Computed values

Compound; Symmetry; System; Theory; Result
Fe5RuPd4; #65; -1% biaxial strain in the (100) plane; DFT (PBEsol); "N(E) within ~0.2 eV of E_F 0.951 states/eV per atom; spin polarization near the Fermi level -11.41 %; max. atomic spin moment m_s 2.858 Bohr magnetons; E(ε) − E(0) 2.139 meV/atom; direction-averaged in-plane stress σ_ip (positive for tension) -2.677 GPa"
TiCo; #221; +2% biaxial strain in the (110) plane; HSE06 hybrid DFT; magnetic moment 0.47 μ_B/atom
Mg2ZnAl; P63/mmc; -; SOGGA; formation energy from the elements 0.06 eV per atom
B2Cl3I3; #174; -; PET-OMAD-S+D3(BJ) (machine-learned potential); "C44 1.35 GPa; Voigt-Reuss-Hill Poisson ratio ν_VRH 0.291"
Cu3AsSe4; #215; -3% uniaxial strain along [001], other dimensions held; r2SCAN meta-GGA; "N(E) within ~0.2 eV of E_F 0.336 states/eV per atom; E(ε) − E(0) 5.859 meV/atom; tension-positive uniaxial stress -2.776 GPa"
YLu2TaO7; #63; -; r2SCAN meta-GGA; harmonic average of the effective mass of holes over crystal directions 1.615 mₑ
Al6N4PAs; #156; -; rSCAN; N(E) within ~0.4 eV of E_F 0.077 states/eV per atom
Cr3Mo3Si2; R-3; +2% uniaxial strain along [1-100]; DFT (PBEsol); cell volume per atom 13.0 Å³/atom
Sr2Ni3ZnGe4; #115; -; DFT (PBEsol); B_0 93 GPa
NbSnPtS6; R3; -; r2SCAN+rVV10; cell volume per atom 21.5 Å³/atom
Hf3Zr2TiAg6; #35; -; r2SCAN meta-GGA; N(E) within ~0.4 eV of E_F 0.518 states/eV per atom
MoAu2; #71; -; WC; "N(E) within ~0.2 eV of E_F 1.272 states/eV per atom; mean magnitude of the group velocity on the Fermi surface 2.636 10⁵ m/s"